Calculated properties

Task: estimate the r2SCAN result for an amorphous Ti₀.₅₀Si₀.₅₀ contact on Si (sample 7) with S in place of the Si atom at site 11 in the film (adjacent to 7 Ti and 2 Si).
Answer: change in volume relative to the undoped structure 2.91 Å3, energy retained once the dopant has been removed 0.00011 eV and unsigned residual change in volume following dopant removal 0.084 Å3

Q: What does r²SCAN (our DFT code, on VASP's structure, k points: 4, spin orbit: False) give for Si-site Sb at the junction of amorphous Pt₀.₅₀Si₀.₅₀ with Si (sample no. 2, layer 1, site no. 1, local environment: 2 Pt, 2 Si)?
A: The segregation energy with respect to a bulk site is -0.85 eV and the ΔΦBn is -0.102 eV.

Q: What does PET-MAD (a learned potential) give for a Σ5(310) Mo GB with S_i at site 1?
A: The average segregation energy per defect is -2.58 eV and the volume expansion per unit boundary area is 0.748 Å.

Q: What does r2SCAN give for P_Si at the a-Ti₀.₃₃Si₀.₆₇/Si contact (plane 3, site 1, 4 Si neighbours, sample 4)?
A: The change in volume relative to the undoped structure is -3.43 Å3, the energy retained once the dopant has been removed is 5e-05 eV and the unsigned residual change in volume following dopant removal is 0.24 Å3.

Q: What does kinetic Monte Carlo on PET-MAD (a learned potential) give for oxygen on Pd(111), after 1 L of O2 at 700 K?
A: The θO is 0.23 ML.

Q: What does r²SCAN (our DFT code, on VASP's structure) give for Al_Si in the film at the a-Ti₀.₅₀(Si,Ge)0.50/Si₀.₅Ge₀.₅ interface (sample 11, site 1, coordination: 2 Ge, 2 Si)?
A: The segregation energy with respect to a bulk site is -0.68 eV and the ΔΦBn is 0.146 eV.

Q: What does HSE06 (VASP, on a learned potential's structure) give for boron diffusion via Si⁰–Si²⁺–O in Si(001)/SiO₂ interface model A (entry 24, d(Si–Si) = 2.32 Å, ∠Si–O–Si = 139°) with charge q = +1?
A: The energy difference for the hop (final minus initial) is -0.700 eV.

Task: estimate the HSE06 (VASP, on a learned potential's structure, coarse mesh) result for a Σ = 11 (113) CSL boundary in copper modeled in a 3-fold cell with one C atom in void 1 and another in void 3.
Answer: average segregation energy per defect -1.06 eV and grain boundary energy -0.76 J/m^2

Q: What does LDA (CP2K, on a learned potential's structure, grid ry: 600, mesh ang: 28, transmission mesh ang: 130) give for a (11-23) grain boundary in Ru with its roomy atom taken out and its tight atom taken out?
A: The specific grain boundary resistance is 0.749 fΩ m².

Task: estimate the r²SCAN (our DFT code, on a learned potential's structure, coarse mesh) result for a Σ13(134) molybdenum grain boundary containing one vacancy at the small-volume site per 2-fold cell.
Answer: average segregation energy per defect -0.214 eV and grain boundary energy 2.897 J/m^2

Task: estimate the r²SCAN (our DFT code, unrelaxed) result for B_Si at the a-Ti₀.₃₃Si₀.₆₇/Si contact (plane 4, site 4, 4 Si neighbours, sample 4).
Answer: segregation energy with respect to a bulk site 0 eV and ΔΦBn 0.960 eV

Q: What does r²SCAN (our DFT code, on a learned potential's structure, mesh ang: 24) give for a Σ = 3 (112) boundary in copper with one S_Cu per 2× cell at the site of large free volume?
A: The average segregation energy per defect is -0.55 eV.

Task: estimate the kinetic Monte Carlo on r²SCAN (VASP) result for O* on Pt_ML/Ru(0001) after O₂ exposure (1 L, T = 700 K).
Answer: θO 0.00 ML

Task: estimate the a tunnelling model on HSE06 + spin-orbit coupling result for an amorphous Ti₀.₅₀Si₀.₅₀ contact on Si (sample 23) with Sn at void site 1 of the film, next to 4 Ti and 5 Si atoms.
Answer: common logarithm of the specific contact resistance ρc in Ω·cm² -9.23

Q: What does the mean of r²SCAN and BEEF-vdW give for O* on Ru_ML/Re(0001) after O₂ exposure (3 L, T = 300 K) (remark: a saddle wasn't confirmed)?
A: The adsorption energy E_ads of the final O adatoms is -2.24 eV and the average adsorption energy per O atom is -2.56 eV.

Task: estimate the r²SCAN (our DFT code, on a learned potential's structure) result for a Σ3(112) grain boundary in Mo with O at interstitial site 1 and C at interstitial site 2, in a 2-fold supercell.
Answer: specific grain boundary resistance 1.335 fΩ m²